{"formula": "CoW₅", "sg": "Cmmm, No. 65", "case": "at p = 2.5 GPa", "xc": "WC", "density of states within about 0.2 eV of the Fermi level [states/eV per atom]": 0.898, "spin polarisation near the Fermi level [%]": -18.31, "largest spin moment on one atom [μB]": 1.249}
{"formula": "CoFe₅", "sg": "P3̄m1, No. 164", "xc": "PBE", "density of states within about 0.2 eV of the Fermi level [states/eV per atom]": 1.411, "spin polarisation near the Fermi level [%]": 9.82, "largest spin moment on one atom [μB]": 2.173}
{"formula": "CrMnBi2", "sg": "P-3m1", "case": "on the lattice of CrMnSb2", "xc": "r2SCAN+rVV10", "density of states within about 0.2 eV of the Fermi level [states/eV per atom]": 0.425, "mean Fermi velocity [10⁵ m/s]": 6.034, "spin polarisation near the Fermi level [%]": 26.29, "largest spin moment on one atom [μB]": 3.688}
{"formula": "Hf5MoC4", "sg": "P-3m1", "xc": "PBEsol", "remark": "doubtful: the k-mesh, or the interpolation on it, may be too coarse", "density of states within about 0.2 eV of the Fermi level [states/eV per atom]": 0.384}
{"formula": "Co2PtNi2", "sg": "R3m", "case": "+1.2% biaxial strain in the (0001) plane", "xc": "PBEsol", "density of states within about 0.2 eV of the Fermi level [states/eV per atom]": 1.242, "spin polarisation near the Fermi level [%]": -73.31, "largest spin moment on one atom [μB]": 1.768, "mean in-plane stress, positive in tension [GPa]": 5.713}
{"formula": "Au₄NCl", "sg": "I4̄m2, No. 119", "case": "at p = 16 GPa", "xc": "PBEsol", "density of states within about 0.2 eV of the Fermi level [states/eV per atom]": 0.223}
{"formula": "PdTiSi₂", "sg": "Pmc2₁, No. 26", "case": "[001] axis strained uniaxially by -3.6%", "xc": "PBE", "density of states within about 0.2 eV of the Fermi level [states/eV per atom]": 0.421, "energy relative to the unstrained cell [meV/atom]": 5.274, "uniaxial stress, positive in tension [GPa]": -3.263}
{"formula": "TiFe", "sg": "Pm-3m", "case": "+3.6% biaxial strain in the (001) plane", "xc": "AM05", "remark": "doubtful", "density of states within about 0.2 eV of the Fermi level [states/eV per atom]": 0.372}
{"formula": "Sn₂Cu₃Ag₃", "sg": "Pm, No. 6", "case": "ε_biax = +2.4% in the (001) plane, all other strains zero", "xc": "r²SCAN", "density of states within about 0.2 eV of the Fermi level [states/eV per atom]": 0.237, "energy relative to the unstrained cell [meV/atom]": 11.75, "mean in-plane stress, positive in tension [GPa]": 4.623}
{"formula": "Pt₃LaB", "sg": "P6/mmm, No. 191", "case": "ε_biax = +1.6% in the (0001) plane, all other strains zero", "xc": "r²SCAN", "density of states within about 0.2 eV of the Fermi level [states/eV per atom]": 0.410, "energy relative to the unstrained cell [meV/atom]": 10.96, "mean in-plane stress, positive in tension [GPa]": 6.028}
{"formula": "NbVO₄", "sg": "Cmmm, No. 65", "xc": "PBE", "density of states within about 0.2 eV of the Fermi level [states/eV per atom]": 0.593, "largest spin moment on one atom [μB]": 1.598, "energy relative to the Pc structure [meV/atom]": 18.38}
{"formula": "MoTiC", "sg": "P3m1, No. 156", "xc": "optB88-vdW", "density of states within about 0.2 eV of the Fermi level [states/eV per atom]": 0.629, "mean Fermi velocity [10⁵ m/s]": 2.060}
{"formula": "PdZrSe₄", "sg": "P2/m, No. 10", "xc": "LDA", "density of states within about 0.2 eV of the Fermi level [states/eV per atom]": 0.317}
{"formula": "WReSe4", "sg": "P-6m2", "case": "at 3 GPa", "xc": "LDA", "density of states within about 0.2 eV of the Fermi level [states/eV per atom]": 0.506, "largest spin moment on one atom [μB]": 0.000}
{"formula": "MoWP₂Br₂", "sg": "P6̄m2, No. 187", "case": "at p = 1.5 GPa", "xc": "rev-vdW-DF2", "density of states within about 0.2 eV of the Fermi level [states/eV per atom]": 0.944}
{"formula": "MoNbN₂", "sg": "P3̄m1, No. 164", "case": "(112̄0) in-plane biaxial strain of +3%", "xc": "PBEsol", "density of states within about 0.2 eV of the Fermi level [states/eV per atom]": 0.426, "energy relative to the unstrained cell [meV/atom]": 38.72, "mean in-plane stress, positive in tension [GPa]": 19.71}
{"formula": "Ni3Zn3GaSb", "sg": "Amm2", "case": "at 12 GPa", "xc": "PBEsol", "density of states within about 0.2 eV of the Fermi level [states/eV per atom]": 0.369}
{"formula": "VZr₂", "sg": "P6̄m2, No. 187", "xc": "r²SCAN", "density of states within about 0.2 eV of the Fermi level [states/eV per atom]": 1.151}
{"formula": "PdCo₂Mn", "sg": "P4mm, No. 99", "case": "[110] axis strained uniaxially by +2%", "xc": "PBE", "density of states within about 0.2 eV of the Fermi level [states/eV per atom]": 0.731, "mean Fermi velocity [10⁵ m/s]": 2.948, "spin polarisation near the Fermi level [%]": -51.24, "largest spin moment on one atom [μB]": 3.441}
{"formula": "PbLi₂RbSe₄", "sg": "I4mm, No. 107", "xc": "r²SCAN", "remark": "doubtful", "density of states within about 0.2 eV of the Fermi level [states/eV per atom]": 0.204}
{"formula": "Mo₂ZrHfN₄", "sg": "Pmm2, No. 25", "case": "(001) in-plane biaxial strain of -1%", "xc": "PBEsol", "density of states within about 0.2 eV of the Fermi level [states/eV per atom]": 0.309, "energy relative to the unstrained cell [meV/atom]": 4.386, "mean in-plane stress, positive in tension [GPa]": -6.634}
{"formula": "MnP-type WP", "sg": "Pnma", "case": "at 12 GPa", "xc": "r2SCAN+SOC", "density of states within about 0.2 eV of the Fermi level [states/eV per atom]": 0.362}
{"formula": "TaHfPb₂O₆", "sg": "P4/mmm, No. 123", "xc": "r²SCAN", "density of states within about 0.2 eV of the Fermi level [states/eV per atom]": 0.364}
{"formula": "PbCdCu₂Te₄", "sg": "I4̄2m, No. 121", "xc": "PBE", "density of states within about 0.2 eV of the Fermi level [states/eV per atom]": 0.309}